LiCd (R-3m, No. 166) was studied in PBE+D3 (remark: doubtful: it includes the strain energy of another functional's geometry), where its formation energy from the elements equals -0.2 eV per atom.

Sr2HfRuO6 (I4/m, No. 87) was studied in GGA-PBE (remark: doubtful: it includes the strain energy of another functional's geometry), where its formation energy from the elements equals -2.5 eV per atom.